First-principles data

Q: What does optB88-vdW//rev-vdW-DF2 give for the reaction Sc(MeCp)3* → Sc(MeCp)2* + (MeCp)* on Al/Sc-terminated Al3Sc(111) precovered with 6.9 CH3 per nm² (simulation cell of 2.03 nm² in the surface plane) (remark: the same calculation in rev-vdW-DF2 missed its lab check on clean surfaces' barriers; only an estimate, as no saddle converged)?
A: The activation energy (Ea) relative to the adsorbed reactant state is 1.99 eV and the energy of the activated complex relative to the reactant in the gas phase is 1.18 eV.

Task: estimate the r²SCAN+rVV10 result for the etch step F(g) → F (on its neighbour Si), with none of the surface's bonds parted (the first reaction of F• near the C-Si back bond of (*Si)2(*SiF)CF; C in place of the reacting Si atom) on Si(100)-(2×1):F with one F on each dimer atom (lateral cell area of 1.18 nm²) (remark: this method missed its lab check on barriers; another bond may react more easily; no saddle was found; semilocal DFT tends to lower or remove radicals' barriers).
Answer: ETS − EIS 0.00 eV

Task: estimate the r²SCAN+rVV10 result for the etch step (*N)2(*NH)Si(OH) + H2O(g) + H2O(g) → (*N)(*NH)Si(OH)2 + *NH + H2O(g) (H2O breaking the Si-N back bond (to *N), with a second H2O as the proton's relay) on amorphous Si3N4 with 4.3 NH2 and 4.3 NH per nm² (at the Si that starts bonded to O at 1.64, N at 1.71, N at 1.79 and N at 1.86 Å, whose 1.86 Å bond breaks, 1.16 nm² cell) (remark: one patch of a glass that a learned potential made; one site of one small amorphous model; the surface is metastable, as it has a lower form).
Answer: energy of the highest occupied state of the initial slab, referenced to vacuum -4.71 eV and slab conduction band minimum (CBM) including surface states, relative to vacuum, before reaction -0.88 eV

Task: estimate the GGA-PBEsol result for B substituting for Si at the metastable form of the coincidence interface of Si-terminated NiSi2(111) with N-terminated TiN(111) (0.88 nm² of interface per solute atom, surface cell ratio 7:12, relative rotation 10.9°, residual TiN strain -2.8% / -2.8%) (remark: not checked against measurements; an idealized interface, with no sites tried inside the TiN; the clean interface may be only metastable; the solute relaxes over 1 Å off that site).
Answer: segregation energy at the most stable site, relative to a substitutional site in bulk NiSi2 (negative = favorable segregation) -1.48 eV

Q: What does r²SCAN on HSE06 geometries give for Al(Si)–Ga(Si) in α-quartz SiO2 in P3221 (charge -1, spin 1/2, about C1 symmetry, nucleus: O with 1 Si at 1.58 Å and 1 Al at 1.70 Å, 2.71 Å from the atom with the most spin)?
A: The oxygen-17 quadrupole coupling constant (QCC) is -3.25 MHz and the net spin within the atom's Voronoi cell is 0.037 electrons.

Task: estimate the harmonic transition-state theory on rev-vdW-DF2 result for the reaction Rh(acac)(cod)* + O* → Rh(CH3C(O)CHC(CH2)O)(cod)* + OH* on Rh(100) (acac: acetylacetonate, cod: 1,5-cyclooctadiene) (remark: this method missed its lab check on barriers; a bond is so stretched that an adsorbate may be little more than its pieces).
Answer: log10 kb (s⁻¹ per site, unit coverages) at 300 °C 1.9

Q: What does ωB97X-D3(BJ) give for the transition state for gas-phase ligand exchange between InHF2 and SiH4 to give InH2F and SiH3F (singlet PES)?
A: The In···F separation in the bond undergoing cleavage is 2.14 Å, the Mayer bond order of the scissile indium–fluorine bond is 0.34, the Si···H separation in the bond undergoing cleavage is 1.71 Å, the Mayer bond order of the scissile silicon–hydrogen bond is 0.52, the length of the developing indium–hydrogen bond is 1.85 Å and the MBO(In···H) for the bond being formed is 0.43.

Q: What does ωB97M-V//ωB97X-D3(BJ) give for the gas-phase dissociative ionization e⁻ + HfCl(NMe2) → HfCl + NMe2⁺ (rearranged) + 2 e⁻ (remark: not checked against measurements; the spin-orbit correction may lower a closed shell slightly too much)?
A: The thermochemical reaction threshold ΔE(0 K) is 9.79 eV.